Computed values

tetragonal Hg₂Tl₅I₄Br₅ (I4/mcm, No. 140) by r2SCAN+rVV10 (remark: without LO-TO splitting) → top zone-centre optical mode 150 cm^-1
orthorhombic Ta₂S (Pbcm, No. 57) by DFT (r2SCAN) (remark: without LO-TO splitting) → top zone-centre optical mode 392 cm^-1
trigonal Ca₂SrO₃ (P3̄m1, No. 164), temperature: 600 K by DFT (r2SCAN) → frequency at 50% cumulative lattice thermal conductivity for 100 nm grains 118 cm^-1, frequency at 90% cumulative lattice thermal conductivity for 100 nm grains 302 cm^-1
orthorhombic FeY₃O₆ (Cmc2₁, No. 36) by r2SCAN+U and HSE06 → C11 262 GPa, C12 80.8 GPa, C13 90.6 GPa, C22 246 GPa, C23 89.1 GPa, C33 316 GPa